Q: What does DFT (PBE) give for rhombohedral Bi2MgSn (R3m)?
A: The energy of formation is 0.02 eV/atom.

Task: estimate the PBE+D3(BJ) result for monoclinic GePb3Sn4 (Pm).
Answer: calculated band gap 0.00 eV

Task: estimate the DFT (PBEsol) result for PtPd2Ni (Pmm2).
Answer: density 14.08 g/cm³, mean distance to the nearest neighbour 2.637 Å, lattice constant a 2.703 Å, lattice constant b 3.744 Å, lattice constant c 5.435 Å and mean distance from the Pt site to its 12 nearest neighbours 2.686 Å

Q: What does r2SCAN meta-GGA give for zinc-blende CdS (F-43m) ([001] axis strained uniaxially by +2%)?
A: The calculated band gap is 1.48 eV.
In experiments on unstrained CdS (sphalerite, F-43m), the band gap is 2.4 eV.

Task: estimate the DFT (PBEsol) result for tetragonal Nb5Si3 (I4/mcm) ((001) in-plane biaxial strain of +3%).
Answer: strain normal to the (001) plane -2.108 %

Task: estimate the HSE06 hybrid DFT result for monoclinic HfO4Ti (C2/m) (under biaxial strain of +3% in the (010) plane, other dimensions fixed).
Answer: calculated band gap 4.14 eV
When HfO4Ti (orthorhombic, Pbcn) is measured, the optical gap is 3.42 eV (nanostructure, nanocrystalline sputtered film, allowed indirect transition, optical transmission).

Task: estimate the DFT (PBE) result for tetragonal GaInN2 (P-4m2) ((001) in-plane biaxial strain of -3%).
Answer: lowest optical phonon at the zone centre (negative if imaginary) 137.5 cm⁻¹

Task: estimate the DFT-LDA result for tetragonal CsKMgSe2 (P-4m2) (at the lattice parameters of CsKMgTe2).
Answer: calculated band gap 0.79 eV